Simulation summary

Compound & Space group & Case & Theory & Remark & Formation energy [eV] \\
\hline
V$_2$Te$_3$ & #167 & neutral vanadium monovacancy ($\mathrm{v_{V}}$), 30-atom cell, Te-rich growth conditions & r²SCAN+D3(BJ)-ATM & - & 0.71 \\
VMo$_5$Ge$_2$ & #115 & neutral interstitial O ($\mathrm{O_{i}}$), 32-atom host supercell, chemical potentials taken from the elemental phases & LDA & doubtful: it includes the strain energy of another functional's geometry & -0.13 \\
BaPb$_2$S$_3$ & #164 & neutral antisite Pb on the S sublattice ($\mathrm{Pb_{S}}$) (next to 6 Pb), 24-atom host supercell, chemical potentials taken from the elemental phases & optB86b-vdW & doubtful: it includes the strain energy of another functional's geometry & 3.71 \\
Zn$_6$S$_5$Se & #6 & neutral S monovacancy ($\mathrm{V_{S}}$) (site 5 of 5), 24-atom host supercell, chemical potentials taken from the elemental phases & r2SCAN & - & 4.09 \\
Sc8Ta & I4/mmm & neutral H interstitial, 27-atom cell, Ta-rich & SCAN+rVV10 & doubtful: it includes the strain energy of another functional's geometry & -0.86 \\
BaCrNiAs$_2$ & #119 & neutral As monovacancy ($\mathrm{V_{As}}$), 25-atom host supercell, chemical potentials taken from the elemental phases & PBEsol & - & 3.15 \\
Na$_2$CaZn$_2$O$_4$ & #12 & neutral O monovacancy ($\mathrm{V_{O}}$) (next to 1 Zn), 27-atom host supercell, chemical potentials taken from the elemental phases & r2SCAN & - & 4.60 \\
Y$_5$NiPb$_3$ & #193 & neutral antisite Y on the Ni sublattice ($\mathrm{Y_{Ni}}$), 36-atom host supercell, chemical potentials taken from the elemental phases & HSE06 & doubtful: it includes the strain energy of another functional's geometry & 2.27 \\
Hf$_5$ZnSb$_3$ & #193 & neutral Hf monovacancy ($\mathrm{V_{Hf}}$) (7-fold site), 36-atom host supercell, chemical potentials taken from the elemental phases & PBEsol & - & 1.57 \\
Na$_2$LiTlCl$_6$ & #146 & neutral Na monovacancy ($\mathrm{V_{Na}}$) (site 2 of 2), 40-atom host supercell, chemical potentials taken from the elemental phases & r²SCAN+D3(BJ)-ATM & doubtful: it includes the strain energy of another functional's geometry & 5.60 \\
TlCdCrCl$_6$ & #149 & neutral Cl self-interstitial ($\mathrm{Cl_{i}}$), 27-atom host supercell, chemical potentials taken from the elemental phases & r²SCAN+rVV10 & doubtful: it includes the strain energy of another functional's geometry & 0.80 \\
CaInGe & P63/mmc & neutral In vacancy, 36-atom cell, from the pure elements & r2SCAN & - & 0.52 \\
Rh$_7$In$_3$ & #2 & neutral Rh monovacancy ($\mathrm{V_{Rh}}$) (site 4 of 4), 30-atom cell, In-rich growth conditions & r2SCAN & - & 0.94 \\
UFe₃B₂ & #191 & Vac_Fe⁰ center, pure-element reservoirs, 36-atom supercell & r2SCAN & doubtful: it includes the strain energy of another functional's geometry & 1.95 \\
In$_2$Ga$_2$Al$_3$N$_7$ & #160 & neutral Al monovacancy ($\mathrm{V_{Al}}$) (site 1 of 3), 42-atom host supercell, chemical potentials taken from the elemental phases & PBEsol & - & 8.77 \\
MgRuNiGa & #216 & neutral antisite Ni on the Ru sublattice ($\mathrm{Ni_{Ru}}$), 32-atom host supercell, chemical potentials taken from the elemental phases & mBEEF & doubtful: it includes the strain energy of another functional's geometry & -0.48 \\